rhombohedral ZnAu₄LaMg₂(112̄0) surface (R3̄m), 11.3 Å thick film by HSE06 → calculated bandgap energy 0.00 eV
Sn₆Pd₄La, thin film exposing the (001) face, thickness t ≈ 10 Å (ordered-cell indices), Ge substitution at the outermost Sn sites by PBEsol+DMFT → highest long-lived on-site d-electron moment in the paramagnetic (PM) phase 0.000 μ_B, largest unscreened (instantaneous) d-shell local moment 0.720 μ_B, QP mass enhancement 1.007
tetragonal GaCd₂AgO₄(100) surface (I4̄2m), 7.7 Å thick film by SevenNet-l3i5 (machine-learned potential) → surface energy γ 1.01 J m⁻²
Ta5Mo4 (I4/mmm), (110) surface, 6.8 Å film by HSE06 (remark: doubtful: the k-mesh, or the interpolation on it, may be too coarse) → E_vac − EF 4.82 eV